tetragonal Hf0.5Zr0.5O2 (P42/nmc) with cation sites 6.25% occupied by Al and O sites 1.56% vacant for compensation and 1.56% vacant uncompensated, fully relaxed Hf15Zr15Al2O62 supercell, one special quasi-random structure by DFT-HSE06 (remark: the same calculation in r2SCAN+rVV10 missed its lab check; the tetragonal cell is distorted, and is tetragonal only on average; the cell is held, and may deform if free; linear only in small fields; functionals disagree widely) → ⟨ε^S⟩, static relative permittivity 43.0, minimum principal value of the static relative permittivity tensor at fixed strain 19.4, middle eigenvalue of the static dielectric tensor at fixed strain 47.1, largest principal static relative permittivity ε^S 62.5
indium gallium oxide (amorphous, 1 In per 5 Ga), Ga atom (neighbours O at 1.87, 1.87 and 1.89 Å; nearest metal Ga at 3.19 Å; 1.9 Å from the defect) with the most spin in its sphere at an O vacancy (charge +1; the missing O was bonded to 1 In and 3 Ga; nearest metals Ga at 1.9 Å, Ga at 2.2 Å, Ga at 2.3 Å, In at 2.5 Å and Ga at 3.4 Å) by DFT-r2SCAN (remark: a learned potential made the glass; this form is never the stable one in HSE06) → s-orbital spin population in the atom's PAW sphere 0.110 electrons, p-projected spin density integrated over the atomic PAW sphere 0.081 electrons, d-orbital spin population in the atom's PAW sphere 0.011 electrons
β-ZrF4(-111), reaction Zr* + 4 F* + 2 HCOOH(g) → Zr vacancy + ZrF2(HCOO)2(g) + 2 HF(g) at a top Zr atom (originally bonded to 6 F), 1.80 nm² cell by ωB97M-V//r2SCAN+rVV10 (remark: r2SCAN+rVV10 missed its lab check on which materials etch) → overall reaction energy per removed atom 3.08 eV
amorphous Ga2O3, Ga atom (bonded to 4 O; 3.84 Å from the defect) at interstitial H (charge -1; as a hydroxyl; nearest metals Ga at 2.4 Å, Ga at 2.4 Å, Ga at 2.8 Å, Ga at 3.0 Å and Ga at 3.3 Å) by DFT-r2SCAN (remark: such values missed their lab check; a learned potential made the glass; metals trap two of the electrons, and in HSE06 such forms are almost never as stable as charge +1; includes a lasting rearrangement of the glass) → NQCC C_Q for Ga-71 20.9 MHz, quadrupole asymmetry parameter η 0.87
monoclinic (P21/c) HfO2 with Er on 6.25% of the cation sites and compensating vacancies on 1.56% of the O sites, clamped to the polar phase's (001) plane at +2% biaxial strain, in its own lowest orientation, one quasi-random Hf30Er2O63 cell by DFT-PBEsol (remark: not checked against measurements) → ⟨ε^S⟩, static relative permittivity 17.9, strain-clamped static permittivity along the film normal, with both the long axis and the twofold axis in the plane of the film 20.2, ⟨ε∞⟩ 4.86, minimum principal value of the static relative permittivity tensor at fixed strain 15.4, middle eigenvalue of the static dielectric tensor at fixed strain 18.0, largest principal static relative permittivity ε^S 20.2
gaseous H2S2, name: disulfane by ωB97M-V//ωB97X-D3(BJ) → vertical IP 10.01 eV, IP_ad 8.97 eV, adiabatic electron affinity 0.65 eV
the gas-phase dissociative electron attachment e⁻ + TaCl2(OEt) → TaCl2⁻ + OEt by PBE0-D3(BJ)//ωB97X-D3(BJ) (remark: not checked against measurements; a ground state's spin is unsure; a structure keeps a stray imaginary mode) → thermochemical threshold at 0 K 3.49 eV
gas-phase reaction InH2(OiPr) → InH + iPrOH by ωB97M-V//PBE0-D3(BJ) (remark: not checked against measurements) → ΔH‡_298K for a single step 187.0 kJ mol⁻¹, Gibbs free energy of activation at 298 K and 1 bar (one step) 186 kJ mol⁻¹, Gibbs free energy of activation at 500 K and 1 bar (one step) 187 kJ mol⁻¹, Gibbs free energy of activation at 700 K and 1 bar (one step) 188 kJ mol⁻¹
unsupported c-HfO2(111) film (P-43m, 4 cation layers), both faces clean, not allowed to lower its symmetry by r2SCAN+rVV10 (remark: not checked against measurements; keeps its phase only while its symmetry is held) → mean QTAIM charge of the cations in cation plane 1 from the surface with the higher vacuum level 2.67 e, mean QTAIM charge of the cations in cation plane 2 from the surface with the higher vacuum level 2.69 e, mean QTAIM charge of the cations in cation plane 3 from the surface with the higher vacuum level 2.69 e, mean QTAIM charge of the cations in cation plane 4 from the surface with the higher vacuum level 2.67 e
CH3C(O)CHC(CH2)O on Co/Si-terminated CoSi(100) by RPBE//rev-vdW-DF2 (remark: the same calculation in rev-vdW-DF2 missed its lab check) → formation energy w.r.t. CH4(g) + H2O(g) + H2(g) 6.19 eV
acid hydrolysis of the Hf–O bond in the HfO2 cluster model Hf(OH)2F-OHf(OH)3 by aqueous H3O⁺, hydrolysis in 1 M etchant with 3 extra explicit solvent waters by PBE0-D3(BJ)/SMD//B3LYP-D4 (remark: this method missed its lab check; the change with temperature is unreliable; the metal has fewer neighbors than in many solids, so may react far more easily than its film; the metal may hold too few waters; ωB97M-V's barriers on metals are below measured ones; forms with a further bridge, which can be much lower, were left out) → log10 of the Eyring rate constant per bond (s⁻¹) at 80 °C and 1 M etchant 4.1, log10 of the Eyring rate constant per bond (s⁻¹) at 160 °C and 1 M etchant 5.5
wz-ZnO with a cation-site Mg concentration of 8.33%, fully relaxed Zn44Mg4O48 supercell, one special quasi-random structure by DFT-HSE06 (remark: not checked against measurements) → a lattice parameter 3.250 angstrom, cell length c 5.212 angstrom